| compound | space group | system | functional | remark | result |
|---|---|---|---|---|---|
| Al6 Ni1 Ru3(010) surface | Amm2, #38 | 6.5 Å slab | DFT-PBEsol | - | average DOS within approximately ±0.2 eV of the Fermi level 0.609 states/eV per atom |
| Heusler ScCu2Ga | Fm-3m | (110) surface, 10.8 Å film | r2SCAN+SOC | - | average DOS within approximately ±0.2 eV of the Fermi level 0.467 states/eV per atom |
| Mn1 Rh2 Sc1(110) surface | Fm$\bar{3}$m, #225 | 4.4 Å slab | DFT-PBEsol | - | average DOS within approximately ±0.2 eV of the Fermi level 0.891 states/eV per atom; highest spin magnetic moment among all atomic sites 3.550 μ_B |
| Mo1 Zn3(111) surface | Pm$\bar{3}$m, #221 | 4.4 Å slab | MS1 | doubtful | average DOS within approximately ±0.2 eV of the Fermi level 0.808 states/eV per atom |
| CoPt | - | (001) film, about 7 Å thick, with Pd for the outermost Pt | DFT-r2SCAN | - | average DOS within approximately ±0.2 eV of the Fermi level 0.936 states/eV per atom; spin polarization near E$_{F}$ -64.93 %; highest spin magnetic moment among all atomic sites 2.037 μ_B |
| BaSc2S3 | P-3m1 | (11-20) surface, 3.8 Å film | DFT-PBEsol | - | average DOS within approximately ±0.2 eV of the Fermi level 0.610 states/eV per atom |
| As1 In5 Sb4(11$\bar{2}$0) surface | R$\bar{3}$m, #166 | 6.3 Å slab | DFT-r2SCAN | doubtful | average DOS within approximately ±0.2 eV of the Fermi level 0.377 states/eV per atom |
| Co4 Fe3 | - | thin film exposing the (001) face, roughly 10 Å in thickness, corresponding to a {100} face of the cubic parent | DFT-HSE06 | - | average DOS within approximately ±0.2 eV of the Fermi level 0.329 states/eV per atom; spin polarization near E$_{F}$ -33.92 %; highest spin magnetic moment among all atomic sites 3.171 μ_B |
| YPdAuIn | F-43m | (110) surface, 7.2 Å film | vdW-DF3-opt2 | - | average DOS within approximately ±0.2 eV of the Fermi level 0.484 states/eV per atom |
| Al1 Ti1(0001) surface | R$\bar{3}$m, #166 | 9.1 Å slab | DFT-HSE06 | - | average DOS within approximately ±0.2 eV of the Fermi level 0.279 states/eV per atom |
| Hf1 N4 Ti2 Zr1(110) surface | P4mm, #99 | 6.6 Å slab | r2SCAN+rVV10 | - | average DOS within approximately ±0.2 eV of the Fermi level 0.349 states/eV per atom |
| Nb2Pd | I4/mcm | - | BEEF-vdW | - | average DOS within approximately ±0.2 eV of the Fermi level 1.130 states/eV per atom |
| CaMgAuAl | C2/m | (110) surface, 8.1 Å film | HSE12s | - | average DOS within approximately ±0.2 eV of the Fermi level 0.503 states/eV per atom |
| Ni2SnSb | - | (010) film, about 10 Å thick (on the ordered crystal's own axes), with In for the outermost Sn | DFT-r2SCAN | - | average DOS within approximately ±0.2 eV of the Fermi level 0.461 states/eV per atom |
| C1 Ca1 N1 Ni1 | - | thin film exposing the (100) face, about 9 Å thick, orientation given in the ordered crystal's axes, with lead in place of the outermost calcium | DFT-r2SCAN | doubtful | average DOS within approximately ±0.2 eV of the Fermi level 0.278 states/eV per atom |
| LaZn2As2 | - | (10-11) film, about 10 Å thick (on the ordered crystal's own axes) | DFT-HSE06 | - | average DOS within approximately ±0.2 eV of the Fermi level 0.311 states/eV per atom |
| Au2 Ge1 Sb1(001) surface | Pmmn, #59 | 14.8 Å slab | DFT-HSE06 | doubtful | average DOS within approximately ±0.2 eV of the Fermi level 0.332 states/eV per atom |
| Pd1 Sb1 Sr1(11$\bar{2}$0) surface | P$\bar{6}$m2, #187 | 9.1 Å slab | TASK | - | average DOS within approximately ±0.2 eV of the Fermi level 0.637 states/eV per atom |
| Al2 Mg1 Pd1 Pt2 Zr3(110) surface | Amm2, #38 | 6.9 Å slab | DFT-PBEsol | - | average DOS within approximately ±0.2 eV of the Fermi level 0.778 states/eV per atom |
| Hf1 Nb1 Pd1 | - | thin film exposing the (100) face, about 8 Å thick, orientation given in the ordered crystal's axes, with silver in place of the outermost palladium | DFT-r2SCAN | - | average DOS within approximately ±0.2 eV of the Fermi level 0.780 states/eV per atom |
| Cu1 Ir1(100) surface | C2/m, #12 | 17.1 Å slab | r2SCAN+SOC | - | average DOS within approximately ±0.2 eV of the Fermi level 1.067 states/eV per atom |
| TiRhAs | P-62m | (10-10) surface, 16.7 Å film | DFT-r2SCAN | - | average DOS within approximately ±0.2 eV of the Fermi level 0.668 states/eV per atom |
| Ni3 V1(100) surface | Pmmn, #59 | 8.1 Å slab | MS1 | - | average DOS within approximately ±0.2 eV of the Fermi level 0.827 states/eV per atom |
| Cu1 Fe2 Ni3 | P4/mmm, #123 | - | DFT-r2SCAN | - | average DOS within approximately ±0.2 eV of the Fermi level 0.646 states/eV per atom; spin polarization near E$_{F}$ -58.21 %; highest spin magnetic moment among all atomic sites 2.968 μ_B |
| C3 Mo2 V2 | C2/m, #12 | - | mBEEF | - | average DOS within approximately ±0.2 eV of the Fermi level 0.499 states/eV per atom |
| As1 Ti1 V1(100) surface | P4/nmm, #129 | 10.6 Å slab | r2SCAN+D3(BJ)+SOC | - | average DOS within approximately ±0.2 eV of the Fermi level 0.701 states/eV per atom |
| N1 Th1 | - | thin film exposing the (001) face, slab thickness of about 13 Å | DFT-PBEsol | - | average DOS within approximately ±0.2 eV of the Fermi level 0.427 states/eV per atom |
| Ga5 Ni1 Sc6(010) surface | Cmmm, #65 | 13.9 Å slab | r2SCAN+rVV10 | - | average DOS within approximately ±0.2 eV of the Fermi level 0.555 states/eV per atom |
| As1 La2 Sb1(110) surface | P4/mmm, #123 | 15.7 Å slab | r2SCAN+D3(BJ)-ATM | - | average DOS within approximately ±0.2 eV of the Fermi level 0.059 states/eV per atom |
| Ge1 Ru1 Si1(001) surface | P4/nmm, #129 | 5.4 Å slab | mBEEF | - | average DOS within approximately ±0.2 eV of the Fermi level 0.524 states/eV per atom |
| AuAgSb | F-43m | - | HSEsol | - | average DOS within approximately ±0.2 eV of the Fermi level 0.300 states/eV per atom; average v$_{F}$ 10.99 10⁵ m/s |
| Co1 Hf1 Pt2(100) surface | I4/mmm, #139 | 5.8 Å slab | DFT-r2SCAN | - | average DOS within approximately ±0.2 eV of the Fermi level 0.802 states/eV per atom; spin polarization near E$_{F}$ -20.56 %; highest spin magnetic moment among all atomic sites 1.963 μ_B |